[r2SCAN+rVV10] amorphous SiO2 of low density, one Xe atom (remark: not checked against measurements; the glass is a bond-switching model; in some cells the top is approximate, as no saddle converged): median permeation activation energy EP (5 cells, maximum along the most favorable pathway through the glass, measured from the free gas) = 0.40 eV, permeation activation energy EP including zero-point energy (highest point of the easiest path across the glass, gas-phase reference, 5-cell median) = 0.41 eV, median Ea for diffusion (highest transition state on the easiest route through the glass vs. the most stable site, n = 5 cells) = 0.78 eV, migration energy Em including zero-point energy (highest point of the easiest path across the glass, relative to the most stable site, 5-cell median) = 0.78 eV